DFT results

With r²SCAN+SOC, we obtain for trigonal Al3Cu2 (P-3m1, trigonal) a D(E) averaged from about 0.4 eV below to about 0.4 eV above EF of 0.225 states/eV per atom.
Calculations on substitutional Ge on the C site in tetragonal YC2 (1 of 16 replaced) with optB88-vdW yield a D(E) averaged from about 0.4 eV below to about 0.4 eV above EF of 0.274 states/eV per atom.
With DFT-PBEsol, we obtain for the (11-20) surface of Mg6Pd2Cu (P-3m1) (4.6 Å film) a workfunction of 3.5 eV.
With DFT-r2SCAN, we obtain for substitutional Zr on the Ta site in tetragonal Al4Ta2Sc (I4/mmm, tetragonal) (1 of 8 replaced) a D(E) averaged from about 0.4 eV below to about 0.4 eV above EF of 0.465 states/eV per atom.
With vdW-DF3-opt1, we obtain for As substituting for Se (site 7 of 8) in TaMo3Se8 (Pm) (6.25% As) (remark: doubtful: the average over energy may be far from the value at the Fermi level itself, and can even change the other way) a D(E) averaged from about 0.4 eV below to about 0.4 eV above EF of 0.375 states/eV per atom.
With DFT-HSE06, we obtain for Si substituting for Sb in Ca3SbBr3 (Pm-3m) (1 in 4) (remark: doubtful) a net spin magnetisation per cell of 0.250 μB and a largest local magnetic moment (spin contribution) of 0.127 μB.
Calculations on monoclinic IrSrO4 (C2/c, monoclinic) with DFT-HSE06 yield a theoretical energy gap of 0.0 eV.
With DFT-PBEsol, we obtain for a neutral O-site vacancy (4-fold site) in monoclinic Ti2CuO5 (C2/c, monoclinic) (simulation box of 32 atoms) (remark: doubtful) a net spin magnetisation per cell of 0.157 μB and a largest local magnetic moment (spin contribution) of 0.409 μB.
With DFT-PBEsol, we obtain for the (11-20) rhombohedral GaCr2C surface (R-3m, rhombohedral) (8.5 Å slab) a theoretical energy gap of 0.0 eV. Measurements on bulk GaCr2C (Cr2AlC type, P63/mmc) find a band gap of 0 eV (a metal, no gap).
With PET-OMat-S (machine-learned potential), we obtain for rhombohedral In7As4Sb3 (R3, rhombohedral) an arithmetic mean of the Voigt and Reuss shear moduli of 21.73 GPa, a polycrystalline Young's modulus (Hill) of 55.71 GPa, a C11 of 76.57 GPa, a C12 of 27.98 GPa, a C13 of 23.00 GPa and a C33 of 82.23 GPa.
Calculations on a neutral Te-site vacancy in rhombohedral Ag3BaTe3 (R-3, rhombohedral) (simulation box of 28 atoms) with DFT-r2SCAN yield a D(E) averaged from about 0.4 eV below to about 0.4 eV above EF of 0.441 states/eV per atom.
Calculations on monoclinic Bi2PbTeSe3 (P2/m, monoclinic) with mBEEF (remark: doubtful: it includes the strain energy of another functional's geometry) yield a formation energy of -0.3 eV per atom.
Calculations on the (10-10) trigonal SrBa2S3 surface (P-3m1, trigonal) (15.2 Å slab) with HLE17 yield an ionisation energy of 4.5 eV.
Calculations on a neutral N interstitial defect in hexagonal Al3Ta4 (P6/mmm, hexagonal) (28-atom host supercell, Al-rich regime) with optB88-vdW (remark: doubtful: it includes the strain energy of another functional's geometry) yield a formation energy of -1.3 eV.
With DFT-PBEsol, we obtain for tetragonal Ag2TeI4 (I4/m, tetragonal) a C13 of 7.08 GPa, a C33 of 25.56 GPa, a C44 of 6.21 GPa, an isotropic Poisson ratio (VRH) of 0.242, a longitudinal sound velocity vl (polycrystalline) of 1.903 km s⁻¹ and an aggregate shear-wave velocity VS of 1.110 km s⁻¹.
Calculations on the (110) cubic RhKRb2F6 surface (Fm-3m, cubic) (6.3 Å slab) with HISS yield a CBM depth below vacuum of 1.3 eV.
With M06-SX, we obtain for substitutional In on the Ge site (9-fold site) in hexagonal Ni6LaGe4 (P-6m2, hexagonal) (1 of 12 replaced) a D(E) averaged from about 0.4 eV below to about 0.4 eV above EF of 0.339 states/eV per atom.
With DFT-PBEsol, we obtain for rhombohedral ordered CdAl0.75Ga0.25BiTe (R3m, rhombohedral) a mixing enthalpy with respect to R3m CdGaBiTe and R3m CdAlBiTe of 0.675 meV per atom.
Calculations on the (11-20) surface of MgZnS2 (P3m1) (3.9 Å film) with DFT-HSE06 yield a CBM depth below vacuum of 2.8 eV.
Calculations on Zn substituting for Co in Co2P2O7 (C2/m) (1 in 6) with PBEsol+DMFT yield a maximum long-time d-shell magnetic moment in the paramagnetic phase of 2.912 μB and a largest instantaneous d-shell moment m_inst of 2.928 μB.
Calculations on a neutral Pt-site vacancy (site 2 of 3) in monoclinic Pt3Ba (C2/m, monoclinic) (simulation box of 36 atoms) with DFT-HSE06 yield a D(E) averaged from about 0.4 eV below to about 0.4 eV above EF of 0.414 states/eV per atom.
Calculations on the (11-20) hexagonal YH2Cl surface (P6/mmm, hexagonal) (7.6 Å slab) with DFT-HSE06 yield a theoretical smallest direct gap of 2.937 eV.
With DFT-HSE06, we obtain for tetragonal Sc4Ge2O (I4/mmm, tetragonal) a theoretical energy gap of 0.0 eV.
With DFT-r2SCAN, we obtain for the (001) monoclinic VTiO4 surface (C2/m, monoclinic) (18.5 Å slab) a surface formation energy of 0.8 J m-2.